Within DFT-LDA, the point defect $\mathrm{v_{Sb}}$[0] (site 1 of 5) in monoclinic Bi$_5$Sb$_7$ [Cm, monoclinic] (36-atom simulation cell, Bi-rich chemical potentials) (remark: doubtful) is found to have a formation energy E$_f$ of 1.61 eV.
Within PET-OMat-S+D3(BJ) (machine-learned potential), the point defect $\mathrm{v_{Mo}}$[0] (site 2 of 2) in hexagonal WMo$_3$S$_8$ [P$\bar{6}$m2, hexagonal] (relative to the pure elements, supercell of 48 atoms) is found to have a formation energy E$_f$ of 6.64 eV.
Within PET-OMat-S (machine-learned potential), the point defect $\mathrm{v_{Ag}}$[0] (site 3 of 3) in monoclinic Ag$_5$Al$_3$ [C2/m, monoclinic] (24-atom simulation cell, Ag-rich chemical potentials) is found to have a formation energy E$_f$ of 0.70 eV.
The point defect $\mathrm{v_{Pd}}$[0] (12-fold site) in tetragonal TaPd$_5$Al [P4/mmm, tetragonal] (relative to the pure elements, supercell of 28 atoms) was studied in DFT (PBEsol), where its formation energy E$_f$ equals 2.34 eV.
The point defect $\mathrm{H_{i}}$[0] in tetragonal copper(II) oxide [I4/m, tetragonal] (32-atom simulation cell, O-rich chemical potentials) was studied in DFT (PBEsol), where its formation energy E$_f$ equals -0.13 eV.
Within r²SCAN+D3(BJ), a neutral Te vacancy (site 2 of 2) in a sheet of Mo2SSeTe2 (36-atom cell, from the pure elements) is found to have a formation energy E$_f$ of 2.30 eV.
Within LAK, a neutral Mg-on-Pt antisite in MgPtAl5 [P4/mmm] (28-atom cell, from the pure elements) (remark: doubtful: it includes the strain energy of another functional's geometry) is found to have a formation energy E$_f$ of 4.64 eV.
Within DFT (PBEsol), a neutral B vacancy in Al2BAs3 [Imm2] (30-atom cell, from the pure elements) is found to have a formation energy E$_f$ of 1.48 eV.